* Hf₄O₄TeS₃ (space group I4mm, no. 107): DFT-r2SCAN E_onset (α = 10 μm⁻¹) 2.842 eV, power reflection coefficient at 589 nm 25.22 %, index of refraction at 589 nm 3.016, imaginary part of the refractive index at 589 nm 0.062, index of refraction at 193 nm 2.447, imaginary part of the refractive index at 193 nm 1.786
* Ca₂ZrO₄ (space group I4/mmm, no. 139): DFT-HSE06 calculated lowest direct bandgap 5.040 eV, direction-averaged hole mass mh (harmonic mean) 1.333 m_0